With vdW-DF, we obtain for HfTi2N3 (space group P-3m1) a density of states within about 0.2 eV of the Fermi energy of 0.352 states/eV per atom.

With PBE, we obtain for CoAgSi2 (space group Pmc21) a density of states within about 0.4 eV of the Fermi energy of 0.382 states/eV per atom.